Computed values

NbBAsO (space group P4/nmm) by r2SCAN meta-GGA → E$_{form}$ -0.30 eV per atom
Ag$_{3}$Pt$_{2}$Y$_{3}$ (space group P-62m) by DFT (PBEsol) → volume 21.1 A^3/atom
TaW2S2Se4 (space group P3m1) by rev-vdW-DF2 → volume 20.7 A^3/atom
Al$_{2}$NbZr$_{3}$N$_{2}$ (space group P3m1) by r2SCAN meta-GGA → reflectance R at λ = 589 nm 48.42 %, refractive index n (λ = 589 nm) 3.576, absorption index k at 589 nm 2.606, refractive index n (λ = 193 nm) 1.905, absorption index k at 193 nm 2.068
Al$_{4}$Co$_{2}$Mn (space group R-3m) by r2SCAN meta-GGA → E$_{form}$ -0.43 eV per atom
AuCa$_{2}$O$_{2}$Cl (space group R-3m) by DFT-LDA → calculated direct gap E$_{g}$,dir 2.764 eV
HfCuIn (space group P-62m), +1.5% biaxial strain in the (0001) plane by r2SCAN meta-GGA → density of states N(E) averaged over approximately E$_{F}$ ± 0.2 eV 0.373 states/eV per atom, energy difference ΔE with respect to the unstrained lattice 4.420 meV/atom, average in-plane stress (tensile positive) 2.317 GPa
MgEuSb (space group I4/mmm) by WC → density of states N(E) averaged over approximately E$_{F}$ ± 0.2 eV 1.620 states/eV per atom, spin polarisation of the electronic states near the Fermi level 86.28 %, largest local magnetic moment (spin contribution) 6.743 μ_B